With transition-state theory on r2SCAN+rVV10, we obtain for (cyclopentadienyl)tris(dimethylamido)hafnium adsorbed on TiN(111) with NH adsorbed at full coverage in the would-be N positions of the next layer (0.93 nm² supercell) (remark: not checked against measurements) an Arrhenius activation energy for molecular desorption (250 °C) of 0.83 eV, a log10(A_des / s⁻¹) for molecular desorption at 250 °C of 19.3, a log10 of the molecular desorption rate constant in s⁻¹ at 150 °C of 9.3, a log10 of the molecular desorption rate constant in s⁻¹ at 250 °C of 11.2 and a log10 of the molecular desorption rate constant in s⁻¹ at 350 °C of 12.5. With transition-state theory on rev-vdW-DF2//r2SCAN+rVV10, we obtain for the reaction O-[C4H12NSi]* + MoCl5 → O-MoCl4* + [C4H12NSi]Cl at a full inhibitor layer of bis(dimethylamino)dimethylsilane (bound by SiMe2(NMe2)2 + H* → SiC4H12N* + C2H7N; 1.7 per nm²), less one molecule per cell, on amorphous HfO2 film surface with an areal OH density of 6.7/nm² (1.19 nm² surface unit cell, gas-phase pressure of 10 Pa) (remark: not checked against measurements; its electronic state is in doubt; one patch of a glass that a learned potential made; with estimated vibrations) a log10 of the rate constant from the adsorbed state in s⁻¹ at 400 °C of 7.1. Calculations on the reaction Ru(tmm)(CO)3 → Ru(tmm)(CO)3* (between the inhibitors; Ru(tmm)(CO)3 = tricarbonyl(trimethylenemethane)ruthenium) at a full inhibitor layer of (tert-butyl)(dimethylamino)dimethylsilane (bound by SiMe2(tBu)(NMe2) → SiC8H20N* + ½ H2; 1.9 per nm²) on bare Ru(0001) slab (1.57 nm² surface unit cell, gas-phase pressure of 10 Pa) with transition-state theory on r2SCAN+rVV10 (remark: not checked against measurements; from a constrained structure, not a true saddle; the inhibitors move aside, over an unknown barrier; the top may be a constrained point on the way into the layer; with estimated vibrations) yield a log10 of the pre-exponential factor for the reaction from the adsorbed state in s⁻¹ at 250 °C of 12.1 and a log10 of the rate constant from the adsorbed state in s⁻¹ at 250 °C of -2.1. With r2SCAN+rVV10, we obtain for bis(ethylcyclopentadienyl)ruthenium adsorbed on a full inhibitor layer of butyl(dimethylamino)dimethylsilane (bound by SiMe2(nBu)(NMe2) → SiC8H20N* + ½ H2; 1.3 per nm²), less one molecule per cell, on bare Cu(111) slab (1.48 nm² supercell) (remark: not checked against measurements) an adsorption energy for molecular (undissociated) adsorption, negative if favourable of -1.12 eV. Calculations on the reaction [C4H9O3P]H* + Hf(MeCp)2Me(OMe) → [C4H9O3P]Hf(MeCp)2(OMe)* + CH4 (Hf(MeCp)2Me(OMe) = methoxo(methyl)bis(methylcyclopentadienyl)hafnium) at a full inhibitor layer of butylphosphonic acid (bound by BuPO3H2 + OH* → PC4H10O3* + H2O; 3.4 per nm²) on amorphous SiO2 film surface with an areal OH density of 4.1/nm² (1.45 nm² surface unit cell, gas-phase pressure of 10 Pa) with transition-state theory on HSE06-D3(BJ)//r2SCAN+rVV10 (remark: not checked against measurements; from a constrained structure, not a true saddle; one patch of a glass that a learned potential made; the slab has a lower form; the top may be a constrained point on the way into the layer; with estimated vibrations) yield a log10 of the rate constant from the adsorbed state in s⁻¹ at 250 °C of -3.0 and a log10 γ (γ = reaction probability per collision) at 250 °C of -13.8. Calculations on the reaction [C4H9S]* + WF6 → F* + [C4H9S]WF5* at a full inhibitor layer of butanethiol (bound by BuSH → C4H9S* + ½ H2; 6.1 per nm²), less one molecule per cell, on bare W(110) slab (1.48 nm² supercell) with r2SCAN+rVV10 (remark: not checked against measurements; the reference layer relaxed to a lower form) yield an energy change of reaction from isolated reactants to adsorbed products of -1.93 eV and a ΔE_r for non-interacting reactants going to non-interacting products of 2.54 eV. With optB88-vdW//r2SCAN+rVV10, we obtain for the reaction O-[C4H12NSi]* + MoCl5 → O-MoCl4* + [C4H12NSi]Cl at a full inhibitor layer of bis(dimethylamino)dimethylsilane (bound by SiMe2(NMe2)2 + H* → SiC4H12N* + C2H7N; 2.0 per nm²) on beta-Si3N4 (0001) with 6.0 OH and 6.0 NH groups per nm² (1.50 nm² supercell) (remark: not checked against measurements; an unconfirmed saddle; the slab has a lower form) an E_TS relative to the separated reactants of 2.91 eV and an energy barrier with respect to the adsorbed state of 3.69 eV. Calculations on the reaction Mo(cht)(CO)3 → C10H7MoO3* + H* (by C-H scission, on the surface's metal atoms; Mo(cht)(CO)3 = tricarbonyl(cycloheptatriene)molybdenum) on bare c-TaN(100) (distorted) (1.54 nm² supercell) with optB88-vdW//r2SCAN+rVV10 (remark: r2SCAN+rVV10 missed its lab check on barriers; a structure isn't fully relaxed; its electronic state is in doubt; the ideal slab's distortion is peculiar to this cell) yield an E_TS relative to the separated reactants of -2.43 eV. With rev-vdW-DF2//r2SCAN+rVV10, we obtain for the reaction HfCl4 → HfCl3* + Cl* on clean (110) surface of RuO2 (1.18 nm² supercell) (remark: not checked against measurements; its electronic state is in doubt; r2SCAN+rVV10's magnetism here may be an artefact) an energy change of reaction from isolated reactants to adsorbed products of -4.00 eV. Calculations on the reaction MoCl5 → MoCl4* + Cl* on a-Al2O3 (F coverage: 7.2 nm⁻²) (1.11 nm² surface unit cell, gas-phase pressure of 10 Pa) with transition-state theory on HSE06-D3(BJ)//r2SCAN+rVV10 (remark: r2SCAN+rVV10 missed its lab check on sticking probabilities; includes a rearrangement of the surface; one patch of a glass that a learned potential made; the adsorbed molecule has a nearly broken bond; the product can fall back, so it assumes a further step that takes 1 s; the saddle may be that of another motion; the slab has a lower form; with estimated vibrations) yield a base-10 logarithm of the per-site net rate in s⁻¹ at 150 °C, assuming no competing reactions of -6.5, a base-10 logarithm of the per-site net rate in s⁻¹ at 250 °C, assuming no competing reactions of -5.4, a base-10 logarithm of the per-site net rate in s⁻¹ at 350 °C, assuming no competing reactions of -5.0 and a base-10 logarithm of the per-site net rate in s⁻¹ at 450 °C, assuming no competing reactions of -6.1. With transition-state theory on optB88-vdW//r2SCAN+rVV10, we obtain for the reaction Ru(EtCp)2 → C14H17Ru* + H* (by C-H scission; Ru(EtCp)2 = bis(ethylcyclopentadienyl)ruthenium) at a full inhibitor layer of bis(dimethylamino)dimethylsilane (bound by SiMe2(NMe2)2 + H* → SiC4H12N* + C2H7N; 2.0 per nm²) on amorphous MoO3 with 4.1 OH/nm² (model of the native oxide on Mo) (1.46 nm² surface unit cell, gas-phase pressure of 10 Pa) (remark: not checked against measurements; a structure isn't fully relaxed; from a constrained structure, not a true saddle; its electronic state is in doubt; one patch of a glass that a learned potential made; with estimated vibrations) a decadic logarithm of the reverse reaction rate constant, k in s⁻¹, at 250 °C of 0.7. With rev-vdW-DF2//r2SCAN+rVV10, we obtain for the reaction Ru(EtCp)* + H2 → RuH* + EtCpH on amorphous WO3 with 4.1 OH per nm² (a model of tungsten's native oxide), carrying the product of O-H* + Ru(EtCp)(NC4H4) → O-Ru(EtCp)* + pyrrole (1.46 nm² supercell) (remark: not checked against measurements; a lower path may exist; includes a rearrangement of the surface; one patch of a glass that a learned potential made; the reference surface relaxed to a lower form) an energy barrier with respect to the adsorbed state of 1.37 eV. Calculations on H2 adsorbed on amorphous Ta2O5 with 4.7 OH per nm², carrying the product of O-H* + Mo(NtBu)2(NMe2)2 → O-Mo(NtBu)2(NMe2)* + HNMe2 (1.27 nm² cell) with optB88-vdW//r2SCAN+rVV10 (remark: not checked against measurements; one patch of a glass that a learned potential made; the reference surface relaxed to a lower form; the slab has a lower form) yield an adsorption energy for molecular (undissociated) adsorption, negative if favourable of -0.08 eV. Calculations on the reaction C4H11OSi* → CH3* + C3H8OSi* at a full inhibitor layer of methoxytrimethylsilane (bound by SiMe3(OMe) → SiC4H11O* + ½ H2; 2.6 per nm²) on bare Mo(110) slab (1.54 nm² supercell) with transition-state theory on r2SCAN+rVV10 (remark: this method missed its lab check on layers' densities and losses; a higher saddle may lie on the way; other bonds change too; the products may lie far above their lowest places; with estimated vibrations) yield a decadic logarithm of the reverse reaction rate constant, k in s⁻¹, at 250 °C of 6.5. Calculations on the reaction Ru(tmm)(CO)3 → C7H5O3Ru* + H* (by C-H scission; Ru(tmm)(CO)3 = tricarbonyl(trimethylenemethane)ruthenium) at a full inhibitor layer of pyridine (bound by pyridine → C5H4N* + ½ H2; 4.2 per nm²) on bare Pt(111) slab (1.67 nm² surface unit cell, gas-phase pressure of 10 Pa) with transition-state theory on rev-vdW-DF2//r2SCAN+rVV10 (remark: not checked against measurements; assumes that the H is carried off; the inhibitors move aside, over an unknown barrier; with estimated vibrations) yield a base-10 logarithm of the per-site net rate in s⁻¹ at 150 °C, assuming no competing reactions of -20.7, a base-10 logarithm of the per-site net rate in s⁻¹ at 250 °C, assuming no competing reactions of -17.1 and a base-10 logarithm of the per-site net rate in s⁻¹ at 350 °C, assuming no competing reactions of -14.6. With transition-state theory on HSE06-D3(BJ)//r2SCAN+rVV10, we obtain for the reaction C2H5O* + H2 → EtOH + H* at a full inhibitor layer of ethanol (bound by EtOH + OH* → C2H5O* + H2O; 5.7 per nm²) on OH-terminated wz-CoO(0001), 5.7 bridge-bonded OH per nm², a model for cobalt's native oxide (1.40 nm² surface unit cell, gas-phase pressure of 10 Pa) (remark: r2SCAN+rVV10 missed its lab check on layers' densities and losses; the reference surface relaxed to a lower form) a decadic logarithm of the reverse reaction rate constant, k in s⁻¹, at 250 °C of 11.0, an Arrhenius activation energy for desorption of the gaseous product at 250 °C of 0.79 eV, a log10 of the first-order rate constant for desorption of the gaseous product in s⁻¹ at 250 °C of 10.1 and a log10 γ (γ = reaction probability per collision) at 250 °C of -9.3. With r2SCAN+rVV10, we obtain for the reaction CoCp2 → C10H9Co* + H* (by C-H scission; CoCp2 = bis(cyclopentadienyl)cobalt) at a full inhibitor layer of acetic acid (bound by AcOH → C2H3O2* + ½ H2; 6.8 per nm²), less one molecule per cell, on bare Co(0001) (1.47 nm² cell) (remark: the inhibitors move aside, over an unknown barrier) an interatomic distance between the reacting carbon and hydrogen atoms at the transition state of 1.78 Å, an interatomic distance between the reacting hydrogen and cobalt atoms at the transition state of 1.49 Å and an interatomic distance between the reacting carbon and cobalt atoms at the transition state of 1.88 Å. With r2SCAN+rVV10, we obtain for the reaction O-H* + MoO2Cl2 → O-MoOCl2(OH)* on GaN(0001) with 0.75 ML OH + 0.25 ML H2O on the surface Ga atoms (1.05 nm² supercell) (remark: other bonds change too; the polar slab has an unscreened field; the slab has a lower form) a Bader charge on the reacting H atom in the transition state of 0.65 e and a Bader charge on the reacting Mo atom in the transition state of 2.63 e. With HSE06-D3(BJ)//r2SCAN+rVV10, we obtain for the reaction MoO2Cl2 → MoO2Cl2* (in which the surface's Ge-Si bond parts) on H/Si0.5Ge0.5(100)-(2×1) (two H per dimer, one on each atom) (1.22 nm² supercell) (remark: r2SCAN+rVV10 missed its lab check on barriers; a spin crossing wasn't calculated; one random arrangement of the alloy) an energy barrier with respect to the adsorbed state of 0.99 eV and an E_TS relative to the separated reactants of 0.32 eV.